| Compound | Symmetry | Case | Method | Remark | Result |
|---|---|---|---|---|---|
| H-terminated Ge(110) (one H per top Ge atom) with 2.2 HCl per nm² adsorbed | - | 1.36 nm² cell | HSE06//r²SCAN+rVV10 | a rebuilt layer, which a real surface needn't reach; r2SCAN+rVV10 missed its lab check on level shifts | vacuum level offset between the modified and unmodified surfaces (modified minus unmodified), referenced to the bulk-like region of the slab 0.60 eV |
| θ-alumina | C2/m | Si–H defect pair (Si(Al)–H(i)), charge +1, spin 1/2, on the Al site with 4 O at a mean 1.77 Å, about C1 symmetry, nucleus: O with 1 Si at 1.66 Å and 2 Al at 1.91 to 1.96 Å, 2.16 Å from the atom with the most spin | PBEsol on HSE06 geometries | this charge is never the stable one | a_iso(¹⁷O) -53.2 MHz; axial component of the ¹⁷O hyperfine tensor, (A∥ − A_iso)/2 -10.1 MHz; atomic spin population (Voronoi partitioning) 0.061 electrons |
| amorphous oxide of In and Ga in the atomic ratio 1:5 | - | O atom (bonded to 1 In and 2 Ga; 3.03 Å from the defect) at an O vacancy holding one H (charge +1; as H on metal; the missing O was bonded to 1 In and 2 Ga; nearest metals Ga at 1.8 Å, In at 2.3 Å, Ga at 3.0 Å, Ga at 3.6 Å and Ga at 3.7 Å) | r²SCAN | not checked against measurements; a learned potential made the glass; includes a lasting rearrangement of the glass; without the cell's charged background, about 0.2 eV higher per unit of positive charge; with the core hole its sign may differ | initial-state O 1s core-level shift (CLS) from the mean O binding energy in the defect-free film 0.17 eV; initial-state contribution to the O 1s binding energy shift, referenced to the same atom with no defect present 0.03 eV |
| surface step Ni(CH2CHCH2)2* → Ni(CH2CHCH2)(CH2CCH2)* + H* on the Ni termination of δ-Ni2Si(100) (cell axes b < a < c) covered beforehand with 8.6 SiCl per nm² | - | 1.05 nm² cell | RPBE//rev-vdW-DF2 | this method puts whole depositions too far uphill; the surface itself rearranges; the layer rearranges into a lower form than its reference; an adsorbed state may be short-lived; the layer has a lower arrangement that the search missed | ΔE_r (each adsorbed species calculated separately) 2.16 eV |
| cyclo[C(CH2CH3)(O)CHCHCHCH](ad) → C5H4Et(ad) + O(ad) on iridium (100) | - | - | rev-vdW-DF2 | not checked against measurements | ΔE_r (each adsorbed species calculated separately) -0.70 eV |
| MoBr on Si-terminated h-MoSi2(10-11) | - | - | rev-vdW-DF2 | - | net QTAIM charge on the adsorbate -0.10 e; ΔΦ_ads at an area of 1.07 nm² per adsorbate 0.14 eV; harmonic ν_max of the adsorbate 317 cm⁻¹ |
| clean m-HfO2(001) | - | surface Hf atom (bonded to 6 O, and to F of the adsorbate; 1.0 Å below the adsorbate-free surface's top heavy atom) beside reacted ClF3 (split into ClF (on O) and 2 × F (on Hf)), coverage 0.95 per nm² | PBEsol ΔSCF on r²SCAN+rVV10 geometries | its lab check passed, but had no case like this; the surface is metastable, as it has a lower form; other products may be lower; less sure for a transition metal in a compound | ΔBE(Hf 4f7/2) vs. the substrate peak -0.01 eV |
| Sn atom at the [1-100]-axis symmetric tilt grain boundary on the (11-24) plane of hcp Ru | - | one solute atom per 0.65 nm² | r²SCAN | only its sign was checked against measurements; the host has moments that may be an artifact | ΔW_sep per solute atom (Rice-Wang), solute at the most stable site of either fracture surface, negative for embrittlement -2.03 eV; change in ideal work of separation per area, solute in its most stable free-surface site on either side -0.50 J m-2 |
| a-InGaZnO4 (6.9 OH/nm²) | - | surface Ga atom (bonded to 4 O, and to N of the adsorbate; 0.8 Å below the adsorbate-free surface's top heavy atom) beside intact adsorbed Hf(NEtMe)4, coverage 0.43 per nm² | r²SCAN ΔSCF on r²SCAN+rVV10 geometries | its lab check passed, but had no case like this; one small patch, and a learned potential made the glass; the surface is metastable, as it has a lower form; its calibration, in a metal, may not carry over; at best metastable, as a reacted form is lower | BE(Ga 2p3/2) relative to E_vac of the surface prior to adsorption (single-line experimental calibration) 1121.77 eV |
| zinc-blende GaP | F-43m | Re on Ga's site, in its lowest form at each charge | r²SCAN | not checked against measurements | (+/0) CTL above the VBM 0.18 eV; d(E_T − E_V)/dp, +1/0 level -16 meV/GPa; linear pressure coefficient of E_CBM − ε(+1/0) -4 meV/GPa |
| amorphous In-Ga-Zn-O (In:Ga:Zn = 1:1:2) | - | In atom (bonded to 5 O; to 6 O without the defect; 3.17 Å from the defect) at interstitial H (charge -1; as H on metal; nearest metals Ga at 1.7 Å, Zn at 2.2 Å, In at 2.2 Å, Zn at 2.8 Å and In at 3.1 Å) | HSE06 on r²SCAN geometries | such values missed their lab check, which had only other elements; a learned potential made the glass; usually not the lowest form at this charge | QCC C_Q for In-115 -329 MHz |
| silicon | Fd-3m | Lomer edge dislocation with an Pt interstitial, Burgers vector 1/2⟨110⟩, line along ⟨110⟩, glide plane (001), core structure: 5/7 ring, one defect per 15.4 Å of line | dielectric-dependent r²SCAN hybrid on r²SCAN geometries | the same calculation in r2SCAN missed its lab check; the crystal between the cell's cores is strongly sheared | E_b to the dislocation (q = 0, E_b > 0 attractive) 1.50 eV |
| Zn2SnO4 (P4122) with 6.25% of the Zn sites occupied by Ge (1.5×10²¹ cm⁻³) | - | periodic array of neutral dopants, site beside 4 O, at the undoped r2SCAN lattice, site symmetry 2, no spin-orbit coupling | r²SCAN | not checked against measurements; another form is close in energy, and other methods may prefer it | calculated mean height above the valence band edge of the impurity band in the forbidden gap 1.72 eV; calculated offset from the valence band maximum to the bottom of the in-gap dopant band 1.19 eV; calculated in-gap impurity band top (VBM = 0) 1.82 eV; in-gap impurity band filling 100 %; percentage germanium character of the dopant-induced band in the gap 28 %; fraction of the in-gap impurity band localized on the nearest neighbors of Ge 45 % |
| the reaction SiH2I2* → SiH2I* + I* on Si-terminated Mo3Si(110) precovered with 3.7 PF3 per nm² | - | 1.35 nm² cell | r²SCAN+rVV10//rev-vdW-DF2 | the same calculation in rev-vdW-DF2 missed its lab check on clean surfaces' barriers; the layer rearranges into a higher form than its reference, and a lower one may exist; only an estimate, as no saddle converged | activation energy from the adsorbed reactant 0.07 eV; E_a,rev (from separately adsorbed products) 0.77 eV; E_TS relative to the gas-phase reactant -0.90 eV; E_TS(covered) − E_TS(clean), both relative to the gas phase 0.92 eV |
| trigonal tellurium | P3_121 | Al interstitial (Al(i)) | HSE06 | an unsure finite-size correction; a lower state may be missing; spin-orbit coupling matters here, and is left out; a charge may not be stable; this method missed its lab check | (+/0) CTL below the CBM 0.15 eV; (0/-) CTL above the VBM 0.51 eV; (0/-) CTL below the CBM 0.10 eV |
| interstitial O near the interface of amorphous SiO2 on amorphous InGaZnO4 (model 2) | - | 0.4 Å into the amorphous SiO2 from interface 2, bonded to 2 O at charge +2, bonded to 1 Si + 2 Zn at charge -2 | TASK | one site in one model; includes a wider rearrangement of the stack; the same calculation in HSE06 missed its lab check | thermodynamic transition level ε(0/-1) relative to the valence band maximum of amorphous InGaZnO4 0.04 eV |
| the gas-phase abstraction W((CH3)3CN)2(N(CH3)2)2 + OH → W(CH3C(CH2)(CH3)N)((CH3)3CN)(N(CH3)2)2 + H2O | - | - | r²SCAN-D4//ωB97X-D3(BJ) | the same calculation in ωB97M-V missed its lab check on transition metals' reaction enthalpies | reaction enthalpy ΔH_r (298 K) -70.5 kJ mol⁻¹ |
| bare Ta(110) | - | O atom (in C5MoO5; bonded to C, and to 3 Ta of the surface; one of 3 alike) of the adsorbed product of the step Mo(CO)6 → Mo(CO)5* + CO*, coverage 0.81 per nm² | r²SCAN+rVV10 | the product may have lower forms | length of the O–C bond 1.39 Å; shortest O–Ta bond length to the surface 2.23 Å; longest O–Ta bond length to the surface 2.31 Å; z − z(top heavy atom of the adsorbate-free surface) 1.5 Å |
| InGaZnO4 (R3m) doped with tungsten to 4.9×10²⁰ atoms/cm³ (4% of the gallium sites) | - | crystal with Ga and Zn in separate layers, periodic array of neutral dopants, at the undoped r2SCAN lattice, site symmetry 3m, no spin-orbit coupling | LAK on r²SCAN geometries | not checked against measurements; another form is close in energy, and other methods may prefer it | centroid of the lowest majority-spin W d-derived conduction-band level above the VBM 2.19 eV; bottom of the lowest-lying majority-spin tungsten d band in the conduction band above the valence-band edge 2.18 eV; lowest majority-spin W d CB resonance, upper edge above E_v 2.19 eV; occupation of the lowest majority-spin W d state in the CB 100 %; W contribution to the lowest W d level in the conduction band, majority-spin channel 71 % |
| Bi3SbTe6 | R-3m | Si interstitial (Si(i)), an ordered alloy | r²SCAN+rVV10 with HSE06 band edges | a lower state may be missing; spin-orbit coupling matters here, and is left out; this method missed its lab check | (4+/2+) CTL above the VBM 0.32 eV; (4+/2+) CTL below the CBM 0.37 eV |
| ordered Hf0.5Zr0.5O2 | Pc | Sr-on-Hf substitution (Sr(Hf)), polar orthorhombic phase, Hf and Zr in alternate (001) planes, charge -1, spin 1/2, about C1 symmetry, nucleus: Sr with 8 O at 2.32 to 3.06 Å, part of the defect, 2.34 Å from the atom with the most spin | r²SCAN on HSE06 geometries | this charge is never the stable one; the isotropic part lacks core polarization | isotropic HFC of ⁸⁷Sr -23.9 MHz; dipolar hyperfine coupling constant T of ⁸⁷Sr (A∥ = a_iso + 2T) -6.91 MHz |
| wurtzite CdS (P63mc) with an Br-for-S substitution level of 2.78%, 5.5×10²⁰ per cm³ | - | periodic array of neutral dopants, at the undoped r2SCAN+rVV10 lattice, no spin-orbit coupling | TASK on r²SCAN geometries | the same calculation in HSE06 missed its lab check | m*_opt ∥ c (undoped host, rigid bands, same n) 0.366 m_e; free-carrier optical mass for light polarized perpendicular to c (rigid-band host, equal electron concentration) 0.413 m_e |
| amorphous oxide of In and Ga in the atomic ratio 2:1 | - | O atom (bonded to 2 In; to 3 In without the defect; 3.02 Å from the defect) at interstitial H (charge -1; as a hydroxyl; nearest metals Ga at 2.5 Å, In at 2.5 Å, In at 2.9 Å, In at 2.9 Å and Ga at 2.9 Å) | LAK on r²SCAN geometries | such values missed their lab check; a learned potential made the glass; metals trap two of the electrons, and in HSE06 such forms are almost never as stable as charge +1; includes a lasting rearrangement of the glass | ¹⁷O quadrupole coupling C_Q (eQV_zz/h) 3.73 MHz |
| amorphous In-Ga-Zn oxide (In:Ga:Zn = 2:1:3) | - | Zn atom (bonded to 4 O; 3.78 Å from the defect) at an O vacancy holding two H (charge 0; as two H on metals; the missing O was bonded to 3 In and 1 Zn; nearest metals In at 2.0 Å, Zn at 2.3 Å, In at 2.5 Å, In at 2.5 Å and Zn at 2.6 Å) | r²SCAN | such values missed their lab check; a learned potential made the glass | C_Q (e²qQ/h) of ⁶⁷Zn -17.0 MHz; EFG tensor asymmetry 0.30 |